Calculated properties

- KLa₂F₇ (space group Cmmm): DFT (r2SCAN) volume 20.3 Å³ per atom
- LiHf₂Ti (space group P4/mmm): HISS volume 20.1 Å³ per atom